First-principles data

Calculations on VRh2 in Pnma with HSE06 yield a density of states within about 0.4 eV of the Fermi level of 0.619 states/eV per atom.
With r²SCAN+SOC, we obtain for the tin germanide SnGe3 in R-3m a density of states within about 0.4 eV of the Fermi level of 0.053 states/eV per atom.
Calculations on a Vac_Pt^0 center (site 1 of 4) in calcium platinum zinc phosphide Ca2Pt7ZnP3 in I-4m2 (26-atom supercell) with HSEsol yield a density of states within about 0.4 eV of the Fermi level of 0.262 states/eV per atom.
Calculations on Hf4Nb2C3N3 in P2/m with r²SCAN+SOC yield a density of states within about 0.4 eV of the Fermi level of 0.267 states/eV per atom.
Calculations on a neutral N vacancy (site 2 of 3) in Hf5MoN6 in P-6m2 (48-atom cell) with r2SCAN yield a density of states within about 0.4 eV of the Fermi level of 0.395 states/eV per atom.
With PBEsol, we obtain for a Si_Ir center in A15 Nb3Ir (doped with 12.5% silicon) a density of states within about 0.4 eV of the Fermi level of 0.755 states/eV per atom.
With LDA, we obtain for LaMo2Si2C in P4/mmm a density of states within about 0.4 eV of the Fermi level of 0.533 states/eV per atom.
With r2SCAN, we obtain for a Sb_i^0 center in lanthanum yttrium antimonide La5YSb6 in C2/m (36-atom supercell) a density of states within about 0.4 eV of the Fermi level of 0.194 states/eV per atom.
With r2SCAN, we obtain for a Ti_Mo^0 center (site 1 of 5) in titanium vanadium molybdenum nitride Ti2VMo5N4 in Pmm2 (24-atom supercell) a density of states within about 0.4 eV of the Fermi level of 0.517 states/eV per atom.
Calculations on intermetallic Hf5NbPd4Al6 in Amm2 with HSE12s yield a density of states within about 0.4 eV of the Fermi level of 0.448 states/eV per atom.
With r²SCAN+rVV10, we obtain for As substituting for Mn in MnCo2Ge in Fm-3m (25% As) a density of states within about 0.4 eV of the Fermi level of 0.299 states/eV per atom, a spin polarisation near the Fermi level of 62.25 %, a net spin moment of the cell of 18.1 μB and a largest spin moment on one atom of 3.426 μB.
Calculations on Au3Ag3Ga in P63/m with HSE06 yield a density of states within about 0.4 eV of the Fermi level of 0.234 states/eV per atom.
With PBEsol+SOC, we obtain for TiVN2 in P4/mmm a density of states within about 0.4 eV of the Fermi level of 0.672 states/eV per atom.
Calculations on Sb substituting for Ge (next to 3 Ge and 1 Sn) in Sn3Ge2 in Cm (1 in 12) with HSEsol yield a density of states within about 0.4 eV of the Fermi level of 0.117 states/eV per atom.
Calculations on Cl substituting for O (site 2 of 3) in BaNbP2O8 in C2/m (1 in 24) with PBEsol (remark: doubtful: the average over energy may be far from the value at the Fermi level itself, and can even change the other way) yield a density of states within about 0.4 eV of the Fermi level of 0.511 states/eV per atom.
Calculations on intermetallic CaGa4 in Fmmm with HISS yield a density of states within about 0.4 eV of the Fermi level of 0.168 states/eV per atom.
Calculations on a Cu_Pd center (5-fold site) in intermetallic MgPd4Sn2 in R-3m (1 out of 16) with HSE06 yield a density of states within about 0.4 eV of the Fermi level of 0.347 states/eV per atom.
Calculations on a Vac_Mn^0 center in Mo4MnB2Si in Fmmm (32-atom supercell) with PBEsol (remark: not the ground state) yield a density of states within about 0.4 eV of the Fermi level of 0.617 states/eV per atom, a spin polarisation near the Fermi level of 13.55 %, a net spin moment of the cell of 6.233 μB and a largest spin moment on one atom of 1.942 μB.
With BEEF-vdW, we obtain for Si substituting for Bi in In3Bi3Se8 in R-3m (1 in 6) a density of states within about 0.4 eV of the Fermi level of 0.224 states/eV per atom.
With vdW-DF-cx, we obtain for Al substituting for Pt (11-fold site) in Pt2Si in P-62m (16.7% Al) a density of states within about 0.4 eV of the Fermi level of 0.236 states/eV per atom.
Calculations on a Li_Cu center (site 1 of 2) in intermetallic Ag3Cu4 in R3 (doped with 25% lithium) with LDA yield a density of states within about 0.4 eV of the Fermi level of 0.277 states/eV per atom.
With PBEsol, we obtain for ZrNbW4 in F-43m a density of states within about 0.4 eV of the Fermi level of 0.621 states/eV per atom.
Calculations on a Vac_Pt^0 center (site 2 of 3) in lanthanum platinum indium silicide La2Pt4InSi3 in P-4m2 (30-atom supercell) with r²SCAN+SOC yield a density of states within about 0.4 eV of the Fermi level of 0.462 states/eV per atom.
With vdW-DF3-opt1, we obtain for 4Hb-TaSe2 in P63/mmc a density of states within about 0.4 eV of the Fermi level of 0.562 states/eV per atom.
With MGGAC, we obtain for the palladium nickel germanide PdNiGe in P4/nmm a density of states within about 0.4 eV of the Fermi level of 0.210 states/eV per atom.
With HSE06, we obtain for the iron cobalt arsenide FeCoAs4 in P2/m (remark: doubtful: the average over energy may be far from the value at the Fermi level itself, and can even change the other way) a density of states within about 0.4 eV of the Fermi level of 0.087 states/eV per atom.
Calculations on a Ga_Pb center in intermetallic Ca5Pb3 in P63/mcm (1 out of 12) with LDA yield a density of states within about 0.4 eV of the Fermi level of 0.660 states/eV per atom.
Calculations on intermetallic WFePd6 in P4/mmm with HSE12s yield a density of states within about 0.4 eV of the Fermi level of 0.309 states/eV per atom, a spin polarisation near the Fermi level of 18.73 % and a largest spin moment on one atom of 3.741 μB.
Calculations on a B_i^0 center in intermetallic Y8Ru in P-62m (27-atom supercell) with r2SCAN yield a density of states within about 0.4 eV of the Fermi level of 1.152 states/eV per atom.
With LAK, we obtain for a Hf_Zr center in intermetallic Mg2ZrPt3 in P4/mmm (1 out of 4) a density of states within about 0.4 eV of the Fermi level of 0.464 states/eV per atom.
With WC, we obtain for the iridium aluminum germanide Ir2Al8Ge in C2/m a density of states within about 0.4 eV of the Fermi level of 0.249 states/eV per atom.
Calculations on a Li_Ag center in intermetallic LaYAg2 in Fm-3m (1 out of 16) with HSE06 yield a density of states within about 0.4 eV of the Fermi level of 0.693 states/eV per atom.